Calculated properties

Cd3Zn2S2Te3 (R3m), (11-20) surface, 6.4 Å film by PET-MAD-S 1.6+D3(BJ) (machine-learned potential) → surface energy 0.39 J/m²
Cs<sub>5</sub>HF<sub>4</sub> (I4/m, No. 87) by HSE06 → theoretical direct band gap 4.794 eV
InGa<sub>3</sub>AsSb<sub>3</sub> (R3m, No. 160), neutral Ga-on-In antisite (GaIn), 32-site supercell, all Δμ = 0 relative to the elemental phases by r²SCAN → formation energy -0.17 eV
BaPdP (I4<sub>1</sub>md, No. 109), (1 0 0) surface plane, 10.9 Å thick layer by r2SCAN+SOC → electronic density of states near the Fermi level (within about 0.2 eV) 0.643 states/eV per atom
Zn<sub>3</sub>AsPO<sub>8</sub> (P1, No. 1) by PBEsol → bulk modulus K 82 GPa
Fr<sub>2</sub>NaAsBr<sub>6</sub> (Fm-3m, No. 225) by HSE12 → theoretical direct band gap 3.684 eV
MgSnZn<sub>2</sub>O<sub>4</sub> (Cm, No. 8) by HSE06 (remark: doubtful) → hole conductivity effective mass (directional harmonic mean) 2.087 m_e
Rh<sub>2</sub>Pt<sub>7</sub> (P-31m, No. 162) by r²SCAN → cell parameter a 4.794 Å, cell parameter along the c axis 6.761 Å
TaNb<sub>2</sub>W<sub>3</sub> (P4/mmm, No. 123), (1 1 0) surface plane, 9.1 Å thick layer by r²SCAN → surface energy 2.93 J/m²
TiTaSe<sub>4</sub> (P-1, No. 2) by LDA → theoretical energy gap 0.00 eV
ordered ZnSe<sub>0.5</sub>Te<sub>0.5</sub> (Cm, No. 8), (0 1 0) surface plane, 6.2 Å thick layer by PBEsol → conduction band minimum below the vacuum level 3.77 eV
HfZrTa<sub>2</sub>Se<sub>8</sub> (Cm, No. 8), I atom occupying a Se lattice site (ISe) (site 6 of 8), 1 out of 16 by r2SCAN+rVV10 → cell parameter a 25.95 Å, length of lattice vector b 3.640 Å, cell parameter along the c axis 6.336 Å, average nearest-neighbor distance at the 3-coordinate dopant site 2.927 Å, change in average atomic volume 3.001 %